LDA run on Au₃Ag₂In₃ (C2/m, #12), neutral gold-on-indium antisite defect (AuIn) (next to 3 Ag, 5 Au and 2 In), supercell size: 24 atoms, reference: pure elements (remark: doubtful: it includes the strain energy of another functional's geometry) finished: defect formation energy = 0.57 eV